At the HISS level, the (100) surface of CdHg4SSe4 (space group I-4m2) (8.6 Å film) shows an ionization energy of 6.22 eV.
According to HISS, the (11-20) surface of AgCuF6 (space group R-3) (5.2 Å film) has an electron affinity of 8.74 eV.
According to HSE12s, Ge1 Hf1 Mo1 (space group Pnma, orthorhombic) has a density of states within about 0.4 eV of the Fermi level of 0.331 states/eV per atom.
According to PBEsol, a (100)-oriented Al1 Fe1 La2 O6 surface (space group I4/m, tetragonal) (film 8.1 angstroms in thickness) (remark: not the ground state) has an ionization energy of 4.71 eV.